First-principles data

We ran r2SCAN on cubic NaO₁₂RbTa₄ in F4̄3m (remark: doubtful: it includes the strain energy of another functional's geometry) and found that its energy of mixing ΔE_mix (reference states: RbTa₂O₆ and NaTa₂O₆, both in space group Fd3̄m) is 0.108 meV/atom.